crystal & symmetry & case & functional & mean atomic volume [Å³ per atom] \\
\hline
Zr4C2SbS & P-6m2 & - & SevenNet-l3i5 (machine-learned potential) & 17.0 \\
TiSi2O6 & C2 & - & r²SCAN & 14.3 \\
KZnCl$_3$ & Pm-3m & - & SCAN+rVV10 & 22.9 \\
Ti$_2$Cr$_2$CN$_3$ & Cmm2 & uniaxially strained by +1.5% along [001] & MACE-MPA-0 (machine-learned potential) & 9.1 \\